Relaxed structures from a DFT study of an O vacancy near the interface of GeO2 on Ge(110)

They can include metastable forms and reference structures, such as a clean host or a free molecule. Learned potentials proposed many of the starting structures, and made any amorphous part.

A periodic cell (Ge254H8O141, charge -1, net moment 1 μB), relaxed in HSE06:
403
Lattice="11.3532 12.0419 0 -11.3532 12.0419 0 -0.2367 0.3268 27.2834" pbc="T T T"
Ge -8.576 14.144 0.676
Ge 2.767 14.148 0.701
Ge -2.87 6.134 0.754
Ge 2.622 6.165 0.773
Ge -8.688 10.08 0.802
Ge -2.947 10.123 0.804
Ge 2.663 10.076 0.797
Ge 8.396 10.114 0.812
Ge -10.025 12.174 0.838
Ge 1.324 12.172 0.828
Ge -2.878 18.177 0.76
Ge 2.623 18.21 0.772
Ge 1.327 4.071 0.881
Ge -4.268 12.168 0.92
Ge 7.086 12.165 0.924
Ge -4.095 16.036 0.893
Ge 7.257 16.04 0.883
Ge 1.323 16.12 0.895
Ge -4.291 8.114 1.042
Ge 1.196 8.139 1.045
Ge -2.7 14 0.963
Ge 8.647 14.005 0.975
Ge 1.198 20.184 1.049
Ge 7.048 8.109 1.051
Ge 4.228 6.102 2.731
Ge -7.105 14.162 2.702
Ge 4.245 14.163 2.711
Ge 4.231 18.148 2.723
Ge -1.473 6.107 2.831
Ge -7.19 10.107 2.81
Ge -1.537 10.144 2.843
Ge 4.156 10.107 2.815
Ge -5.767 12.114 2.834
Ge 5.581 12.113 2.834
Ge -5.641 16.143 2.832
Ge 5.71 16.145 2.814
Ge -1.48 18.152 2.834
Ge -1.537 22.185 2.843
Ge -0.007 4.126 2.938
Ge -11.361 12.09 2.909
Ge -0.009 12.09 2.905
Ge -0.015 16.172 2.943
Ge -1.356 2.089 2.968
Ge -5.727 8.118 2.989
Ge -0.124 8.144 3.049
Ge 5.615 8.118 2.999
Ge -1.358 14.131 2.965
Ge -0.126 20.186 3.049
Ge 2.838 6.107 4.81
Ge -4.338 12.135 4.841
Ge 7.012 12.134 4.841
Ge -8.531 14.146 4.758
Ge 2.814 14.147 4.76
Ge 2.836 18.149 4.798
Ge 1.418 4.116 4.906
Ge -2.893 6.102 4.858
Ge 1.392 8.104 4.949
Ge -8.543 10.105 4.859
Ge -2.908 10.14 4.871
Ge 2.804 10.108 4.868
Ge 8.442 10.142 4.869
Ge -9.936 12.116 4.885
Ge 1.409 12.118 4.888
Ge -2.895 14.134 4.876
Ge 8.458 14.133 4.874
Ge -4.317 16.146 4.902
Ge 7.039 16.146 4.875
Ge 1.413 16.161 4.905
Ge -2.901 18.148 4.859
Ge 1.392 20.146 4.943
Ge -4.307 8.116 4.971
Ge 7.04 8.12 4.979
Ge -5.728 12.139 6.85
Ge 5.618 12.14 6.849
Ge -7.151 14.143 6.816
Ge 4.195 14.142 6.811
Ge 4.223 18.157 6.844
Ge -1.459 2.097 6.864
Ge -0.034 4.106 6.888
Ge -1.465 6.104 6.875
Ge 4.225 6.117 6.861
Ge -0.045 8.106 6.925
Ge -7.126 10.116 6.859
Ge -1.463 10.122 6.862
Ge 4.216 10.119 6.876
Ge -11.389 12.134 6.871
Ge -0.046 12.136 6.877
Ge -1.468 14.144 6.875
Ge -5.723 16.144 6.915
Ge 5.628 16.141 6.874
Ge -0.044 16.151 6.883
Ge -1.475 18.15 6.871
Ge -0.05 20.15 6.913
Ge -1.462 22.167 6.855
Ge -5.708 8.111 6.97
Ge 5.639 8.118 6.981
Ge -8.569 10.118 8.843
Ge -4.282 12.14 8.825
Ge 7.066 12.136 8.824
Ge -8.57 14.146 8.834
Ge 2.76 14.139 8.819
Ge 2.792 18.154 8.848
Ge 1.374 4.121 8.897
Ge -2.863 6.104 8.911
Ge 2.805 6.114 8.875
Ge 1.362 8.102 8.926
Ge -2.873 10.12 8.877
Ge 2.767 10.121 8.863
Ge 8.478 10.122 8.868
Ge -9.984 12.133 8.881
Ge 1.343 12.131 8.898
Ge -2.874 14.15 8.884
Ge 8.486 14.143 8.864
Ge -4.303 16.148 8.935
Ge 7.06 16.143 8.87
Ge 1.358 16.161 8.892
Ge -2.879 18.152 8.903
Ge 1.364 20.15 8.901
Ge -4.283 8.106 8.968
Ge 7.055 8.115 8.986
Ge -7.102 10.119 10.797
Ge 4.21 10.12 10.84
Ge -5.708 12.136 10.796
Ge 5.617 12.125 10.786
Ge -7.13 14.143 10.825
Ge 4.195 14.128 10.804
Ge 5.608 16.135 10.841
Ge -1.438 2.132 10.857
Ge -0.029 4.131 10.916
Ge 4.212 6.101 10.904
Ge -0.035 8.115 10.945
Ge -1.472 10.102 10.89
Ge -11.396 12.136 10.895
Ge -0.086 12.135 10.91
Ge -1.474 14.173 10.901
Ge -0.055 16.164 10.905
Ge 4.212 18.149 10.858
Ge -1.506 18.159 10.944
Ge -0.042 20.153 10.909
Ge -1.452 22.156 10.863
Ge -1.495 6.116 10.971
Ge -5.713 8.107 10.977
Ge 5.623 8.117 11.007
Ge -5.718 16.145 10.96
Ge 7.147 12.135 12.68
Ge -4.206 12.151 12.711
Ge -8.437 10.135 12.814
Ge -9.906 12.096 12.848
Ge -8.517 14.122 12.842
Ge 2.757 14.098 12.791
Ge 8.45 14.179 12.808
Ge 2.777 18.139 12.85
Ge 1.461 20.197 12.848
Ge 1.386 4.072 12.927
Ge 2.797 6.107 12.914
Ge 1.441 8.146 12.921
Ge -2.886 10.092 12.888
Ge 8.486 10.088 12.855
Ge 2.844 10.185 12.857
Ge 1.315 12.115 12.917
Ge -2.863 14.173 12.926
Ge 1.368 16.12 12.898
Ge 6.922 16.133 12.898
Ge -2.997 6.102 12.972
Ge -2.979 18.162 12.956
Ge -4.377 8.142 13.077
Ge 6.984 8.154 13.092
Ge -4.386 16.132 13.053
Ge -5.473 12.248 14.734
Ge 5.852 12.291 14.686
Ge -1.496 1.952 14.795
Ge -0.069 8.1 14.848
Ge -7.008 10.344 14.822
Ge 4.332 10.376 14.827
Ge -7.082 14.091 14.841
Ge 4.165 14.052 14.786
Ge -0.159 16.021 14.836
Ge -1.388 18.128 14.812
Ge -0.018 20.131 14.782
Ge -1.45 22.091 14.832
Ge -0.05 24.065 14.781
Ge -0.16 4.013 14.862
Ge -1.455 6.086 14.892
Ge -1.517 10.061 14.904
Ge -0.179 12.079 14.917
Ge 5.406 16.164 14.884
Ge 4.094 18.252 14.92
Ge 4.152 6.21 14.977
Ge -5.876 8.193 15.146
Ge -1.63 14.065 15.056
Ge -5.833 16.205 15.139
Ge 5.49 8.259 15.171
O -8.337 10.686 15.943
O -4.277 12.1 16.026
H -2.417 9.951 16.131
H 9.025 10.021 16.084
O 3.172 10.687 16.119
O 7.038 12.378 16.052
O 3.041 13.638 16.106
O -8.239 13.656 16.13
O 6.691 16.04 16.105
O 0.816 4.092 16.349
O 2.997 6.235 16.326
O 0.814 16.19 16.332
O 2.997 18.268 16.321
O 0.751 8.073 16.428
O 0.768 11.854 16.401
O -10.596 12.024 16.363
O -2.244 18.4 16.355
O 0.797 20.167 16.363
O -2.277 6.285 16.467
Ge -8.893 12.143 16.707
Ge 8.458 13.264 16.655
O -5.284 7.947 16.827
Ge 2.446 12.13 16.764
O 6.1 8.234 16.85
H -5.125 11.08 16.86
O -3.461 14.58 17.016
H 6.337 11.471 17.212
Ge 2.013 7.283 17.301
O -5.852 10.611 17.349
Ge -4.634 15.848 17.284
Ge 2.01 19.34 17.268
O 5.638 10.974 17.681
O 9.228 12.071 17.731
O -0.128 13.966 17.722
O -0.253 1.957 17.756
O -2.199 12.154 17.768
Ge -3.917 12.882 17.784
Ge 6.888 15.742 17.805
Ge 0.256 3.596 17.922
O 7.971 14.401 17.896
Ge 0.21 15.647 17.875
Ge -2.286 17.821 17.995
Ge -2.201 5.8 18.134
O 2.893 8.552 18.085
Ge -5.323 9.156 18.116
O 2.901 20.598 18.068
Ge 6.072 9.385 18.192
O -3.915 17.203 18.155
O -8.584 12.195 18.412
O -5.836 15.208 18.44
O -1.181 16.549 18.383
O -1.06 4.558 18.498
O -3.768 5.116 18.53
O 2.712 12.26 18.471
O 1.287 18.398 18.542
O 1.348 6.294 18.57
O 5.412 15.255 18.592
Ge -0.965 12.822 18.748
O -3.696 9.222 18.756
O 7.692 9.285 18.838
Ge 10.425 12.768 18.796
O 1.573 3.582 19.046
O 1.472 15.687 19.067
O -1.95 19.104 19.144
O -1.873 7.135 19.215
O 3.899 5.25 19.385
O 0.096 11.612 19.442
O 0.169 23.59 19.377
O 3.789 17.32 19.472
Ge 2.169 5.123 19.581
O -6.286 9.011 19.562
O 5.051 9.1 19.578
Ge 2.047 17.227 19.594
Ge -8.002 8.868 19.722
Ge 3.343 8.896 19.732
Ge -9.499 11.712 19.806
Ge 1.784 11.729 19.844
Ge -6.45 15.944 19.882
Ge -3.102 8.12 19.963
Ge 4.767 15.989 20.031
Ge -3.119 20.113 19.95
O -1.568 13.822 20.057
O -1.478 1.633 20.163
O -4.415 7.071 20.412
O -8.888 10.2 20.395
O 2.396 10.194 20.387
O -4.442 19.072 20.382
O 3.147 7.628 20.903
O -7.58 15.058 20.864
O -5.136 16.365 20.942
O 3.11 19.659 20.897
O 3.666 15.081 21.002
O 6.132 16.409 21.021
O -9.356 12.882 21.084
O 1.618 5.36 21.212
O 1.953 12.854 21.162
O 1.474 17.475 21.216
O -3.793 12.767 21.345
O 7.514 12.779 21.333
O -2.596 8.975 21.4
O -2.594 20.927 21.413
Ge -4.674 5.889 21.631
Ge -2.304 13.635 21.599
Ge 9.006 13.617 21.64
Ge -4.674 17.889 21.611
O -6.643 12.53 21.67
O 4.68 12.526 21.686
Ge -7.965 13.647 21.789
Ge 3.339 13.614 21.865
Ge 2.012 6.871 21.968
Ge 1.956 18.957 21.977
O -2.64 3.21 22.088
O 0.565 7.816 22.195
O -5.048 10.4 22.192
O 6.307 10.377 22.155
O -2.625 15.226 22.156
O 0.551 19.957 22.202
Ge -5.084 12.145 22.321
Ge 6.244 12.118 22.316
O -5.996 6.527 22.584
O 5.353 6.463 22.575
O -3.275 5.717 22.671
Ge -3.617 9.54 22.714
Ge 7.726 9.501 22.692
O -3.285 17.747 22.67
O -1.207 12.942 22.756
O 10.024 12.995 22.903
O 0.062 10.476 22.998
O 0.048 22.583 23.059
O -8.442 13.987 23.436
Ge -2.72 4.254 23.457
O 2.696 6.456 23.52
O 2.902 13.939 23.523
Ge -2.717 16.306 23.487
O 2.66 18.522 23.513
Ge 0.264 8.858 23.552
O -2.755 10.745 23.601
O 8.571 10.709 23.589
Ge 0.258 20.956 23.589
Ge -1.194 11.485 23.671
Ge 10.102 11.492 23.735
O -4.11 8.283 23.794
O 7.215 8.26 23.78
O 6.413 12.744 23.939
O -4.932 12.781 23.943
Ge 5.756 7.346 24.01
Ge -5.577 7.379 24.029
O -1.16 4.511 24.193
O -1.158 16.597 24.212
O -1.186 8.35 24.418
O -6.775 15.951 24.38
O 4.565 15.964 24.378
O -1.191 20.422 24.441
O -6.876 8.421 24.579
O 4.47 8.402 24.569
O 7.438 15.789 24.628
O 1.587 8.707 24.707
Ge -8.277 15.133 24.739
O -3.899 15.804 24.674
O 1.584 20.772 24.735
O 1.753 4.24 24.805
Ge 3.074 15.14 24.775
O 1.76 16.301 24.83
Ge 2.051 7.028 25.021
H -7.343 12.282 24.985
H 4.007 12.268 25.007
Ge 2.042 19.085 25.029
O 0.165 14.206 25.146
O 0.177 2.131 25.162
O -5.204 6.203 25.25
Ge 5.967 16.516 25.243
Ge 0.077 3.883 25.251
Ge -5.874 12.192 25.307
Ge 5.478 12.17 25.314
Ge 0.077 15.957 25.262
Ge -5.39 16.512 25.263
O -5.224 18.241 25.257
O -0.877 11.672 25.365
O 10.406 11.656 25.433
O 0.456 6.372 25.489
O 0.449 18.428 25.5
O -5.356 10.532 25.614
O 5.992 10.508 25.62
Ge -0.891 7.449 25.888
Ge -0.9 19.503 25.9
Ge 4.767 9.336 26.025
Ge -6.579 9.362 26.029
Ge -0.503 13.09 26.326
O -8.136 14.34 26.298
O 3.232 14.361 26.335
Ge -0.515 1.044 26.355
O 3.081 6.739 26.394
O 3.08 18.786 26.392
O -2.26 6.556 26.454
O -2.27 18.609 26.459
O 3.386 10.243 26.578
O -7.961 10.266 26.584
H -2.298 10.419 26.849
O -5.416 13.028 26.762
O 5.954 13.017 26.755
O -2.011 13.872 26.793
O 9.346 13.904 26.805
H 9.039 10.403 26.854
O -5.595 16.125 26.939
O 5.773 16.121 26.917
O -0.219 4.226 26.95
O -0.225 16.276 26.965
O -5.931 8.3 27.224
O 5.408 8.286 27.234
O -0.393 8.543 27.151
O -0.398 20.592 27.165

A periodic cell (Ge254H8O141, charge -2), relaxed in HSE06:
403
Lattice="11.3532 12.0419 0 -11.3532 12.0419 0 -0.2367 0.3268 27.2834" pbc="T T T"
Ge -8.572 14.149 0.696
Ge 2.769 14.147 0.694
Ge -2.883 18.174 0.727
Ge -2.886 6.121 0.779
Ge 2.614 6.16 0.782
Ge -8.691 10.078 0.803
Ge -2.943 10.117 0.804
Ge 2.645 10.083 0.796
Ge 8.4 10.113 0.784
Ge -10.014 12.179 0.849
Ge 1.313 12.179 0.823
Ge 2.628 18.213 0.762
Ge 1.318 4.068 0.887
Ge -4.259 12.168 0.914
Ge 7.085 12.159 0.92
Ge -4.108 16.038 0.907
Ge 7.254 16.022 0.888
Ge 1.33 16.122 0.885
Ge -4.292 8.112 1.048
Ge 7.041 8.112 1.001
Ge -2.703 14.008 0.951
Ge 8.653 13.991 0.971
Ge 1.193 20.181 1.031
Ge 1.193 8.135 1.061
Ge 4.23 6.098 2.726
Ge -7.093 14.165 2.707
Ge 4.249 14.154 2.706
Ge 4.238 18.145 2.716
Ge -1.473 6.103 2.843
Ge -7.186 10.105 2.808
Ge -1.531 10.141 2.842
Ge 4.156 10.103 2.798
Ge -5.761 12.112 2.825
Ge 5.586 12.106 2.83
Ge 5.711 16.136 2.817
Ge -1.48 18.147 2.804
Ge -1.533 22.183 2.818
Ge -0.009 4.121 2.943
Ge 5.621 8.115 2.949
Ge -11.356 12.085 2.907
Ge -0.011 12.094 2.9
Ge -1.355 14.137 2.948
Ge -5.634 16.147 2.85
Ge -0.006 16.174 2.932
Ge -1.353 2.083 2.965
Ge -5.725 8.118 2.994
Ge -0.126 20.182 3.033
Ge -0.122 8.14 3.064
Ge 2.846 6.101 4.806
Ge 8.453 10.137 4.844
Ge -4.328 12.134 4.831
Ge 7.018 12.127 4.835
Ge -8.52 14.146 4.755
Ge 2.828 14.14 4.758
Ge -2.886 18.145 4.835
Ge 2.849 18.148 4.792
Ge 1.423 4.113 4.903
Ge -2.888 6.098 4.867
Ge 7.051 8.115 4.912
Ge -8.536 10.104 4.857
Ge -2.899 10.139 4.869
Ge 2.814 10.105 4.857
Ge -9.924 12.118 4.876
Ge 1.419 12.114 4.874
Ge -2.887 14.136 4.859
Ge 8.462 14.125 4.869
Ge -4.304 16.148 4.908
Ge 7.046 16.14 4.875
Ge 1.43 16.155 4.892
Ge 1.401 20.143 4.927
Ge -4.297 8.115 4.972
Ge 1.403 8.1 4.956
Ge -5.716 12.139 6.838
Ge 5.636 12.133 6.849
Ge -7.137 14.146 6.81
Ge -1.448 14.141 6.845
Ge 4.213 14.135 6.813
Ge -1.448 18.138 6.841
Ge 4.241 18.155 6.84
Ge -1.444 22.169 6.826
Ge -1.452 2.093 6.858
Ge -0.029 4.1 6.884
Ge -1.454 6.103 6.88
Ge 4.236 6.112 6.851
Ge -0.03 8.102 6.934
Ge 5.656 8.11 6.894
Ge -7.114 10.114 6.858
Ge -1.446 10.118 6.856
Ge 4.232 10.112 6.859
Ge -11.374 12.134 6.855
Ge -0.03 12.133 6.862
Ge -5.705 16.142 6.92
Ge -0.016 16.144 6.87
Ge 5.642 16.137 6.876
Ge -0.036 20.147 6.898
Ge -5.695 8.112 6.971
Ge -8.562 10.114 8.838
Ge 8.5 10.114 8.83
Ge -4.261 12.137 8.808
Ge 7.084 12.13 8.827
Ge -8.561 14.147 8.821
Ge 2.792 14.134 8.831
Ge 2.816 18.155 8.846
Ge 1.381 4.122 8.889
Ge -2.846 6.105 8.919
Ge 2.823 6.101 8.872
Ge 1.388 8.097 8.926
Ge 7.091 8.101 8.851
Ge -2.852 10.117 8.873
Ge 2.795 10.117 8.856
Ge -9.972 12.134 8.866
Ge 1.375 12.123 8.87
Ge -2.845 14.147 8.85
Ge 8.502 14.14 8.864
Ge -4.277 16.146 8.936
Ge 7.08 16.143 8.871
Ge 1.392 16.156 8.881
Ge -2.843 18.145 8.865
Ge 1.379 20.142 8.891
Ge -4.268 8.106 8.971
Ge -7.096 10.109 10.799
Ge 4.271 10.063 10.8
Ge -5.714 12.132 10.762
Ge 5.64 12.101 10.795
Ge 4.233 14.12 10.823
Ge -7.118 14.154 10.808
Ge -1.403 14.166 10.83
Ge 5.637 16.131 10.847
Ge -1.455 22.146 10.845
Ge -1.421 2.14 10.861
Ge -0.006 4.143 10.923
Ge 4.247 6.13 10.884
Ge 5.725 8.098 10.852
Ge -1.424 10.098 10.872
Ge -11.404 12.126 10.86
Ge -0.014 12.117 10.9
Ge -0.013 16.18 10.895
Ge 4.23 18.139 10.869
Ge -1.495 18.154 10.93
Ge -0.031 20.151 10.892
Ge -1.472 6.124 10.978
Ge -5.696 8.103 10.985
Ge 0.01 8.109 10.961
Ge -5.704 16.153 10.958
Ge -4.18 12.142 12.649
Ge 7.168 12.087 12.694
Ge 8.424 9.975 12.783
Ge -8.459 10.152 12.805
Ge 1.524 12.028 12.825
Ge -9.922 12.112 12.812
Ge -8.547 14.145 12.797
Ge 2.824 14.103 12.839
Ge 8.455 14.146 12.805
Ge -2.868 14.185 12.772
Ge 1.435 4.139 12.924
Ge 1.52 8.142 12.919
Ge -2.844 10.093 12.864
Ge 3.046 10.096 12.91
Ge 1.394 16.114 12.92
Ge 6.954 16.124 12.907
Ge 2.811 18.146 12.879
Ge -3.061 18.261 12.867
Ge 1.457 20.183 12.854
Ge -2.964 6.097 12.992
Ge 2.933 6.145 12.982
Ge -4.341 8.146 13.08
Ge 6.748 8.157 13.076
Ge -4.368 16.159 13.059
Ge -5.526 12.34 14.612
Ge 5.864 12.14 14.71
Ge -1.41 13.937 14.702
Ge -0.056 24.027 14.743
Ge -1.477 1.93 14.783
Ge -0.001 8.069 14.85
Ge -1.415 10.053 14.843
Ge -6.996 10.388 14.784
Ge 0.041 11.991 14.758
Ge 4.256 13.976 14.836
Ge -7.132 14.163 14.793
Ge -0.212 16.084 14.811
Ge -1.506 18.16 14.754
Ge -0.04 20.11 14.784
Ge -1.486 22.063 14.758
Ge -0.127 3.993 14.853
Ge -1.419 6.072 14.921
Ge 5.44 16.139 14.898
Ge 4.488 10.1 14.985
Ge 4.157 18.265 14.953
Ge 4.334 6.518 15.057
Ge -5.912 16.29 15.114
Ge -5.835 8.268 15.15
Ge 6.062 8.233 15.858
H 9.021 10.026 16.033
O -4.356 12.425 15.984
H -2.29 10.1 16.1
O 3.147 10.641 16.064
O -8.164 10.699 16.072
O 7.057 12.304 16.079
O -8.255 13.668 16.092
O 6.736 16.094 16.119
O 3.207 13.594 16.23
O 0.86 4.045 16.336
O 3.048 6.413 16.32
O -10.557 11.938 16.304
O 3.021 18.261 16.326
O -2.399 18.364 16.291
O 0.815 12.043 16.356
O 0.662 16.287 16.359
O 0.803 20.147 16.353
O -2.237 6.287 16.5
O 0.752 8.127 16.459
Ge -2.941 13.369 16.486
Ge 8.473 13.206 16.632
Ge -8.875 12.156 16.7
O -5.188 8.242 16.819
Ge 2.512 12.081 16.782
H -4.977 11.482 17.18
Ge 2.049 7.387 17.343
O -3.412 14.865 17.255
Ge -4.788 15.945 17.319
Ge 2.021 19.333 17.262
H 6.266 11.564 17.384
O 5.548 8.286 17.623
O -5.652 10.973 17.672
O 9.263 12.04 17.723
O -0.438 14.143 17.696
O -0.18 1.911 17.785
O -2.388 12.314 17.805
Ge 6.939 15.719 17.801
Ge 0.308 3.561 17.912
O 5.517 11.212 17.898
O 8.011 14.37 17.865
Ge 0.029 15.798 17.905
Ge -2.465 17.949 17.979
O 2.918 20.591 18.054
Ge -2.154 5.774 18.159
O 2.742 8.695 18.245
Ge -5.211 9.384 18.167
O -4.091 17.336 18.173
O -8.628 12.265 18.413
O -1.005 4.53 18.494
O 2.616 12.12 18.519
O -5.898 15.199 18.495
O -1.272 16.79 18.484
O 1.293 18.4 18.541
O -3.711 5.071 18.565
O 1.371 6.316 18.55
Ge 5.783 9.669 18.641
O 5.462 15.226 18.585
O -3.6 9.269 18.839
Ge 10.43 12.745 18.807
Ge -1.141 12.999 18.809
O 1.629 3.591 19.03
O -2.173 19.352 18.997
O 1.317 15.703 19.07
O 7.441 9.593 19.223
O -1.851 7.099 19.262
O -0.097 11.767 19.438
O 3.764 17.25 19.4
O 0.161 23.563 19.406
O 3.894 5.279 19.48
O -6.249 9.071 19.535
Ge 2.159 5.151 19.579
Ge 2.027 17.199 19.576
Ge -7.957 8.884 19.693
Ge -9.504 11.715 19.804
Ge 3.079 9.026 19.915
Ge 1.591 11.759 19.873
Ge -6.474 15.952 19.944
Ge -3.08 8.093 20.001
O 4.692 9.629 19.999
Ge 4.769 15.957 19.998
Ge -3.252 20.252 20.027
O -1.702 13.977 20.13
O 9.843 13.645 20.165
O -4.421 7.059 20.401
O -8.859 10.206 20.367
O 1.921 10.178 20.511
O -4.528 19.16 20.484
O 3.657 15.034 20.943
O -5.124 16.392 20.949
O 3.171 19.666 20.869
O 3.023 7.664 20.986
O -7.563 15.057 20.96
O 6.092 16.407 21.029
O -9.377 12.878 21.092
O 1.546 5.338 21.201
O 1.872 12.905 21.152
O 1.525 17.476 21.215
O -3.836 12.683 21.326
O 7.465 12.776 21.341
O -2.592 8.909 21.472
O -2.599 20.899 21.531
Ge -4.69 5.883 21.626
Ge 8.971 13.593 21.641
O -6.693 12.466 21.689
O 4.621 12.475 21.714
Ge -2.415 13.629 21.66
Ge -4.702 17.909 21.654
Ge -7.986 13.62 21.819
Ge 3.301 13.597 21.843
Ge 2.01 18.971 21.949
Ge 1.907 6.827 22.006
O -2.655 3.192 22.086
O -5.073 10.337 22.218
O 0.596 19.966 22.156
O 0.441 7.734 22.26
O 6.309 10.373 22.257
Ge -5.127 12.083 22.322
Ge 6.202 12.112 22.336
O -2.865 15.128 22.342
O 5.315 6.422 22.641
O -5.998 6.54 22.584
O -3.293 5.701 22.667
O -1.235 12.913 22.716
O -3.299 17.742 22.696
Ge -3.628 9.507 22.755
Ge 7.722 9.494 22.802
O 9.978 12.968 22.911
O 0.015 10.454 23.007
O 0.019 22.567 23.028
Ge -2.73 4.24 23.452
O 2.636 6.421 23.539
O 2.874 13.947 23.499
O -8.461 13.953 23.469
O 2.684 18.532 23.499
Ge 0.256 20.941 23.549
Ge 0.201 8.839 23.576
O -2.792 10.748 23.618
Ge -2.771 16.32 23.57
O 8.567 10.688 23.719
Ge -1.226 11.48 23.673
Ge 10.101 11.476 23.757
O 7.176 8.241 23.863
O -4.115 8.266 23.856
O -4.955 12.759 23.927
O 6.375 12.786 23.941
Ge -5.589 7.364 24.046
Ge 5.699 7.346 24.052
O -1.17 4.503 24.188
O -1.162 16.579 24.188
O -6.784 15.922 24.405
O 4.566 15.941 24.37
O -1.188 20.386 24.398
O -1.24 8.366 24.474
O -6.884 8.418 24.586
O 4.409 8.422 24.56
O 7.438 15.779 24.636
O 1.544 8.697 24.71
O 1.573 20.769 24.71
O 1.743 4.23 24.826
Ge -8.295 15.114 24.758
Ge 3.064 15.134 24.759
O -3.9 15.893 24.831
O 1.76 16.305 24.809
Ge 2.014 7.022 25.036
H -7.351 12.278 25.005
H 3.976 12.303 25.02
Ge 2.046 19.088 25.01
O 0.165 14.212 25.134
O 0.164 2.129 25.152
Ge 5.96 16.493 25.247
Ge 0.061 3.879 25.256
O -5.233 6.181 25.261
Ge -5.879 12.189 25.311
Ge 5.448 12.201 25.316
Ge 0.078 15.964 25.251
Ge -5.45 16.532 25.333
O -5.324 18.262 25.329
O -0.896 11.687 25.361
O -0.871 23.681 25.438
O 0.421 6.363 25.506
O 0.454 18.416 25.471
O -5.361 10.53 25.624
O 5.954 10.534 25.594
Ge -0.921 7.439 25.921
Ge -0.897 19.49 25.872
Ge -6.583 9.357 26.035
Ge 4.727 9.366 26.004
Ge -0.509 13.104 26.319
O -8.147 14.322 26.314
O 3.219 14.358 26.32
Ge -0.496 1.041 26.362
O 3.056 6.738 26.398
O -2.267 18.594 26.427
O 3.077 18.79 26.379
O -2.281 6.531 26.477
O -7.966 10.26 26.583
O 3.346 10.267 26.562
O -5.393 13.036 26.748
H -2.299 10.41 26.845
H 9.038 10.417 26.822
O 5.938 13.027 26.765
O -2.015 13.894 26.775
O 9.344 13.868 26.799
O 5.767 16.1 26.922
O -0.232 4.204 26.959
O -5.666 16.137 27.006
O -0.219 16.28 26.953
O -0.395 20.58 27.135
O -5.931 8.294 27.226
O 5.386 8.317 27.202
O -0.413 8.525 27.184
